1. amorphous 3:2:1 indium-gallium-zinc oxide, O atom (neighbours Ga at 1.85 Å (which has 5 O), Ga at 2.04 Å (5 O), Zn at 2.05 Å (5 O), In at 2.15 Å (6 O)), melt-quench model no. 4, without defects, 1 eV smearing, energy calibration from the experimental ZnO peak position: r2SCAN with a full core hole (remark: such values missed their lab check; a learned potential made the glass) oxygen K-edge XAS onset (0.25 Mb cross-section threshold) 532.67 eV, center of mass of the O K-edge XAS spectrum between 528 and 548 eV 538.82 eV, position of the 1st of 3 absorption peaks at the O K edge 535.1 eV, position of the 2nd of 3 oxygen K-edge absorption peaks 537.7 eV, energy of the 3rd of 3 absorption maxima at the oxygen K edge 540.0 eV
2. amorphous ternary oxide containing gallium and zinc in a mole ratio of 1 to 5, O atom (neighbours Zn at 1.93 Å (which has 4 O), Zn at 1.94 Å (4 O), Zn at 1.95 Å (4 O), Zn at 1.97 Å (4 O)), melt-quench model no. 7, without defects, 1 eV smearing, energy calibration from the experimental ZnO peak position: r2SCAN with a full core hole (remark: such values missed their lab check; a learned potential made the glass) oxygen K-edge XAS onset (0.25 Mb cross-section threshold) 532.49 eV, center of mass of the O K-edge XAS spectrum between 528 and 548 eV 538.57 eV, position of the only O K-edge absorption peak 536.4 eV